vacant O site near the boundary between HfO2 and GaN(0001), 1.5 Å into the amorphous HfO2 from interface 2, the N face, (000-1), of GaN against HfO2, at a site bonded to 3 Hf, Fermi level at the VBM of GaN, against O2 molecules by r2SCAN (remark: one site in one model; not checked against measurements) → ΔEf, charge state +1 4.48 eV, ΔEf, charge state -1 9.40 eV, ΔEf, charge state -2 12.68 eV
an O vacancy near the interface of Al2O3/SiO2 on Si(001), 0.9 Å into the amorphous SiO2 from interface 4, the lower (001) face of Si against SiO2, at a site bonded to 2 Si, Fermi level at the VBM of Si, against O2 molecules by r2SCAN (remark: one site in one model; includes a wider rearrangement of the stack; not checked against measurements) → ΔEf, charge state +2 7.41 eV
SiH2I adsorbed on a silicon-terminated TaSi2(10-12) slab precovered with 7.9 bromine atoms per nm², 1.53 nm² cell by optB88-vdW//rev-vdW-DF2 (remark: the same calculation in rev-vdW-DF2 missed its lab check on clean surfaces; the surface itself rearranges; the layer rearranges into a higher form than its reference, and a lower one may exist; an adsorbed state may be short-lived; the layer has a lower arrangement that the search missed; may include a further rebuilding of the surface) → ΔEf (vs. SiH4(g), HI(g), H2(g)) -0.63 eV, weakening of adsorption relative to the clean surface (positive if weaker) 1.11 eV
Hf(HCl)Cp2(NH)Cl adsorbed on Hf/N-terminated HfN(100) by optB88-vdW//rev-vdW-DF2 (remark: the same calculation in rev-vdW-DF2 missed its lab check; an adsorbate's ring lies on the surface, and has nearly left its metal) → ΔEf (vs. Hf(s), CH4(g), HCl(g), NH3(g), H2(g)) 3.95 eV
O vacancy near the amorphous La2O3/amorphous HfO2 interface, 3.2 Å into the amorphous HfO2 from interface 1, at a site bonded to 4 Hf, Fermi level at the VBM of amorphous La2O3, against O2 molecules by HSE06 (remark: one site in one model; not checked against measurements) → ΔEf, charge state +1 2.69 eV, ΔEf, charge state 0 6.04 eV
fluorine interstitial (F_i) in a-In-Ga-Zn-O with In:Ga:Zn = 2:3:1, at a site where it rests at charge -1 as a fluoride ion, with F bonded to In at 2.12 Å, In at 2.17 Å, Fermi level at the conduction band minimum, against ½F2 by HSE06 (remark: a learned potential made the glass; not checked against measurements; one site in one model; includes a lasting rearrangement of the glass) → ΔEf (charge -1) -2.68 eV
interstitial O2 in amorphous Ga-Zn-O (Ga:Zn = 1:1), at a site beside a void where it rests at charge 0 as a triplet O2 molecule, with O bonded to Zn at 2.36 Å, and O bonded to no metal, Fermi level at the conduction band minimum, against O2 gas by HSE06 (relaxed in HSE06) (remark: a learned potential made the glass; not checked against measurements, and a related check on crystals missed; without dispersion; one site in one model) → ΔEf (charge 0) 0.86 eV, ΔEf (charge -1) -0.21 eV, ΔEf (charge -2) -1.04 eV
oxygen interstitial (O_i) in a-In-Ga-Zn-O with In:Ga:Zn = 1:1:2, at a site where it rests at charge 0 as a peroxide ion, with O bonded to Ga at 1.93 Å, Zn at 2.04 Å, and O bonded to Ga at 1.89 Å, Zn at 1.97 Å, Fermi level at the conduction band minimum, against ½O2 by r2SCAN (remark: a learned potential made the glass; not checked against measurements, and a related check on crystals missed; one site in one model; includes a lasting rearrangement of the glass; the holes would rather be in the valence band) → ΔEf (charge 0) 0.81 eV